Simulation summary

Compound & Space group & System & observed & Functional & Remark & Mean electron mass [m_e] \\
\hline
SnSi7C8 & R3m & - & - & GFN1-xTB (tight binding) & - & 0.72 \\
Ge3Si3N8 & Imm2 & +2.25% biaxial strain parallel to (100) & - & PBE & - & 0.42 \\
Cs2NaBiI6 & Fm-3m & -0.75% biaxial strain in the (111) plane & - & r2SCAN & doubtful & 0.34 \\
Ba3W2O9 & R-3c & - & - & LDA & - & 2.54 \\
Zn4Te3Se & P-43m & - & - & r2SCAN & - & 0.12 \\
YTaO4 & P21 & - & - & PBE & - & 1.56 \\
Pb3ZrTi2O9 & Pmm2 & -1% biaxial strain parallel to (001) & - & PBE & doubtful: it relaxed to a cell whose proportions differ from the given one's by over 8% & 1.33 \\
TaNbV2O10 & Pm & - & - & PW91 & doubtful & 1.41 \\
3C-carborundum & - & +1.5% biaxial strain parallel to (111) & unstrained SiC (zincblende, F-43m): electron mass = 0.31 m_e & PBE & - & 0.30 \\
NaLiS2 & P63/mmc & +1.6% strain along the [1-100] axis, no transverse cell relaxation & - & RPBE & doubtful: the differences between the cells may be largely numerical noise or rounding & 0.44 \\
Zn2ScAl3O8 & Cm & - & - & r2SCAN+rVV10 & - & 0.39 \\
bismuth(III) bromide (BiBr3) & P6322 & -1.5% biaxial strain parallel to (0001) & - & LDA & doubtful & 0.55 \\